- CCHCHC/Rh(111): RPBE//rev-vdW-DF2 (remark: the same calculation in rev-vdW-DF2 missed its lab check) reaction energy of formation from gaseous CH$_{4}$ and gaseous H$_{2}$ 5.41 eV
- N$_{2}$ molecule at an interstitial site in amorphous InGaZnO with an In:Ga:Zn ratio of 3:1:1, E$_{F}$ = E$_{CBM}$, with respect to N$_{2}$(g), site bordering a void, geometry at charge 0: N$_{2}$ molecule, both N atoms without metal bonds: HSE06 (relaxed in HSE06) (remark: a learned potential made the glass; not checked against measurements; without dispersion; one site in one model) formation energy in charge state 0 1.58 eV
- cyclo[CCHCHCHCH] adsorbed on Al-terminated γ-TiAl(110): r²SCAN+rVV10//rev-vdW-DF2 (remark: the same calculation in rev-vdW-DF2 missed its lab check; the slab's lower magnetic state isn't used) reaction energy of formation from gaseous CH$_{4}$ and gaseous H$_{2}$ 6.64 eV
- N_O in amorphous In-Ga-Zn-O (In:Ga:Zn = 2:3:1), O site originally coordinated by two Ga (1.84, 1.85 Å) and one In (2.16 Å), Fermi level at the CBM, referenced to ½N$_{2}$ and ½O$_{2}$: HSE06 (relaxed in HSE06) (remark: a learned potential made the glass; not checked against measurements, and a related check on crystals missed; one site in one model) formation energy in charge state +1 6.48 eV, formation energy in charge state 0 4.63 eV, formation energy in charge state -1 3.67 eV
- substitutional N on the O site in amorphous In-Ga-O (In:Ga = 2:1), O site originally coordinated by two Ga (1.92, 1.94 Å) and one In (2.06 Å), Fermi level at the CBM, referenced to ½N$_{2}$ and ½O$_{2}$: HISS (remark: a learned potential made the glass; not checked against measurements, and a related check on crystals missed; one site in one model) formation energy in charge state +1 4.63 eV, formation energy in charge state -1 3.71 eV
- SiH$_{3}$SiH/C54-TiSi$_{2}$(131) (Si/Ti-terminated, axis convention a < b < c): rev-vdW-DF2 (remark: this method missed its lab check; an adsorbate has partly split) reaction energy of formation from gaseous SiH$_{4}$ and gaseous H$_{2}$ -1.84 eV
- interstitial chlorine in amorphous indium gallium oxide (In:Ga = 1:2), where at net charge -1 it sits as a chloride ion forming 2.53 Å, 2.53 Å and 2.71 Å Cl–In bonds, electron chemical potential at the CBM, referred to (1/2)Cl$_{2}$: DFT (r2SCAN) (remark: a learned potential made the glass; not checked against measurements; one site in one model; includes a lasting rearrangement of the glass) formation energy in charge state -1 -0.51 eV
- Ni(CO)(ads) on NiSi$_{2}$(111) with Si termination: optB88-vdW//rev-vdW-DF2 (remark: the same calculation in rev-vdW-DF2 missed its lab check) energy of formation from Ni(s), CH$_{4}$(g), H$_{2}$O(g) and H$_{2}$(g) 0.89 eV
- substitutional N on the O site in amorphous In-Zn-O (In:Zn = 1:3), oxygen position formerly bound to four zinc atoms at 1.96, 1.96, 2.00 and 2.05 Å, Fermi level at the bottom of the conduction band, relative to half a molecule each of N$_{2}$ and O$_{2}$: DD-PBE0 (remark: a learned potential made the glass; not checked against measurements, and a related check on crystals missed; a single hole may be bound too weakly; one site in one model) formation energy in charge state 0 4.76 eV
- CHCCHCHC(ads) on NbSi$_{2}$(10$\bar{1}$2) with Si termination: RPBE//rev-vdW-DF2 (remark: the same calculation in rev-vdW-DF2 missed its lab check) reaction energy of formation from gaseous CH$_{4}$ and gaseous H$_{2}$ 7.06 eV
- substitutional F on the O site in amorphous Ga-Zn-O (Ga:Zn = 1:2), Fermi level at the conduction band edge, reference states ½F$_{2}$ and ½O$_{2}$, oxygen site with original nearest neighbors Ga (1.92 Å) and Zn (1.96, 1.99, 2.09 Å): DD-PBE0 (remark: a learned potential made the glass; not checked against measurements; one site in one model; the ion has left its site, so it's more like an interstitial near a neutral vacancy; includes a lasting rearrangement of the glass) formation energy in charge state -1 -0.95 eV
- CH$_{2}$NH$_{2}$* on Al/Sc-terminated Al$_{3}$Sc(111): rev-vdW-DF2 (remark: this method missed its lab check) energy of formation from CH$_{4}$(g), NH$_{3}$(g) and H$_{2}$(g) 0.45 eV